[PBE+D3(BJ)] TaMoS4 in Cm, two-dimensional crystal, 1 ML: cleavage energy = 0.59 J/m²
[r²SCAN+D3(BJ)-ATM] HfTaSe4 in P2/m, two-dimensional crystal, 2 layers thick: cleavage energy = 0.33 J/m²
[r²SCAN+D3(BJ)] CuSe (copper monoselenide) in P4/nmm, two-dimensional crystal, 3 layers thick: cleavage energy = 0.66 J/m²
[PBE+D3(BJ)] W2Se3S in Cm, sheet, 2 layers: cleavage energy = 0.60 J/m²
[r²SCAN+D3(BJ)] CdCl2 (cadmium(II) chloride) in R-3m, two-dimensional crystal, 2 layers thick: cleavage energy = 0.20 J/m²
[r²SCAN+D3(BJ)] 2H-WSSe, two-dimensional crystal, 1 ML: cleavage energy = 0.48 J/m²
[DFT (LDA)] epsilon-gallium(II) selenide, two-dimensional crystal, 2 layers thick: cleavage energy = 0.14 J/m²
[r²SCAN+D3(BJ)] Sn3S2Se4 in C2/m, two-dimensional crystal, 1 ML: cleavage energy = 0.29 J/m²